First-principles data

Q: What does r²SCAN+rVV10 give for calcium dioxide (#141) (remark: doubtful)?
A: The electronic density of states near the Fermi level (within about 0.2 eV) is 0.056 states/eV per atom.